Computed values

PET-OMAD-S (machine-learned potential) gives ZrSn3O8 [Immm] a bulk modulus of 188 GPa.

SG4 predicts that IrPtSn4 [P4/mmm] has a bulk modulus of 124 GPa.

PBEsol predicts that TaMo2 [Cmcm] has a bulk modulus of 258 GPa.

HSE06 predicts that Nb2Ru [I4/mmm] has a bulk modulus of 240 GPa.

PBEsol predicts that Ag3Al [P-6m2] has a bulk modulus of 114 GPa.

PBEsol predicts that BaCaZnAs2 [Cmc21] has a bulk modulus of 48 GPa.

PBEsol predicts that ZrTi5W2Zn4 [I4/mmm] has a bulk modulus of 139 GPa.

PET-OMat-S (machine-learned potential) gives AgCuZn4 [C2/m] a bulk modulus of 91 GPa.

PBEsol predicts that ordered SrSe0.8Te0.2 [Immm] has a bulk modulus of 43 GPa.

PBEsol predicts that NbMo5 [P4/mmm] has a bulk modulus of 264 GPa.

PBEsol predicts that RbCsPtC2 [P3m1] has a bulk modulus of 39 GPa.

PBEsol predicts that Al2SnO5 [Cmcm] has a bulk modulus of 176 GPa.

LDA gives ZnGeSe3 [R-3] (remark: doubtful: it relaxed to a cell whose proportions differ from the given one's by over 8%) a bulk modulus of 44 GPa.

HSE06 predicts that LaMn2Ga2 [I4/mmm] (remark: not the ground state) has a bulk modulus of 66 GPa.

PET-OMat-S (machine-learned potential) gives ZrTiRu [I4mm] a bulk modulus of 146 GPa.

EAM (force field) predicts that TiTaMoAl [F-43m] has a bulk modulus of 135 GPa.

PBEsol gives LuSc2AlN4 [R3m] a bulk modulus of 212 GPa.

PBEsol predicts that Hf2ZrVN2 [Pm] has a bulk modulus of 205 GPa.

PBEsol gives ScNbCo4 [F-43m] a bulk modulus of 219 GPa.

HSE06 predicts that Ta6CN2 [P-31m] has a bulk modulus of 303 GPa.

PET-MAD-S 1.6 (machine-learned potential) predicts that Ti2Au2InGa3 [Fmmm] has a bulk modulus of 101 GPa.

PET-MAD-S 1.6 (machine-learned potential) gives Ta2WNb3 [Amm2] a bulk modulus of 132 GPa.

PET-MAD-S 1.6 (machine-learned potential) gives Hg3STe2 [Cc] a bulk modulus of 43 GPa.

r2SCAN predicts that Ba2SiGeO6 [P2_1] has a bulk modulus of 57 GPa.

PBEsol gives Ru3Zn2Si [Cmmm] a bulk modulus of 224 GPa.

PET-OMat-S (machine-learned potential) predicts that CaNi3Zn2 [P6/mmm] has a bulk modulus of 104 GPa.

MACE-MPA-0 (machine-learned potential) gives LiCu2VS3Se [Cm] a bulk modulus of 24 GPa.

PBEsol gives ScGaO3 [Pcca] a bulk modulus of 123 GPa.

PET-MAD-S 1.6 (machine-learned potential) gives KSr2Ca3 [P4/mmm] a bulk modulus of 11 GPa.

PBEsol gives Ba2SrV2O8 [R-3m] a bulk modulus of 82 GPa.

BEEF-vdW gives Y4O [Pm-3m] a bulk modulus of 62 GPa.

PBEsol predicts that Al5N3PAs [Imm2] has a bulk modulus of 133 GPa.